Simulation summary

1. orthorhombic ordered Ga0.25Sc0.75N (Pmmm, #47): HSE06 hybrid DFT computed largest spacing between adjacent energy levels near the Fermi level 1.550 eV, computed ε(lowest unoccupied) − ε(highest occupied) 1.550 eV
2. In2SeS (Pmn21): GGA-PBEsol bulk modulus B 33 GPa
3. MoPt2-type WPt2, Va_Pt⁰, 27-site supercell, μ_Pt at the Pt-rich limit: GGA-PBE (remark: doubtful: it includes the strain energy of another functional's geometry) energy of formation 2.22 eV
4. rhombohedral ordered Ga0.125Al0.875P (R3m, #160), Va_P⁰ (site 8 of 8), 48-atom simulation cell: RPBE+D3 (remark: doubtful) M_tot per cell 1 Bohr magnetons